GeInSe (R$\bar{3}$m, rhombohedral) was studied in HSE06 with spin-orbit coupling where it matters, averaged at 300 K, over all directions, where its average effective mass of holes with the HSE06 hybrid functional equals 0.22 m_e.

Within HSE06 with spin-orbit coupling where it matters, averaged at 300 K, over all directions, Ag$_2$O$_3$Te (P2$_1$/c, monoclinic) is found to have an average effective mass of holes with the HSE06 hybrid functional of 3.09 m_e.

Rb2TiO3 (Cmce) was studied in HSE06 with spin-orbit coupling where it matters, averaged at 300 K, over all directions, where its average effective mass of holes with the HSE06 hybrid functional equals 35.76 m_e.

Within HSE06 with spin-orbit coupling where it matters, averaged at 300 K, over all directions, beta-Li$_2$O$_3$Ti is found to have an average effective mass of holes with the HSE06 hybrid functional of 1.85 m_e.